First-principles data

formula & space group & case & method & remark & surface energy γ [J/m²] \\
\hline
ordered AlAs₀.₅Sb₀.₅ & R3m, no. 160 & (112̄0) surface plane, slab thickness = 8.4 Å & PBEsol & - & 0.63 \\
Si1 Sr2 & Pnma, no. 62 & (0 1 0) surface plane, slab thickness = 10.2 Å & PBE & doubtful: it includes the strain energy of another functional's geometry & 0.60 \\
O4 Sn1 Ti1 & Cmmm, no. 65 & (0 1 0) surface plane, slab thickness = 10.1 Å & PBEsol & doubtful: it includes the strain energy of another functional's geometry & 0.94 \\
H6 K1 Rb2 Sc1 & Fm3̄m, no. 225 & (1 1 0) surface plane, slab thickness = 6.5 Å & PET-MAD-S 1.6 (machine-learned potential) & - & 0.36 \\
Al2 Ga1 P3 & Imm2, no. 44 & (0 1 0) surface plane, slab thickness = 11.6 Å & PBE & doubtful: it includes the strain energy of another functional's geometry & 0.96 \\
ordered ZnS₀.₆Se₀.₄ & R3m, no. 160 & (112̄0) surface plane, slab thickness = 7.7 Å & PBE+D3 & doubtful: it includes the strain energy of another functional's geometry & 0.65 \\
Ga2Al2PN3 & Fmm2 & (110) surface, 9.5 Å film & SevenNet-l3i5 (machine-learned potential) & - & 1.33 \\
ordered Sn₀.₅Si₀.₅O₂ & I4̄, no. 82 & (1 0 0) surface plane, slab thickness = 5.3 Å & PET-MAD-S 1.6 (machine-learned potential) & - & 0.62 \\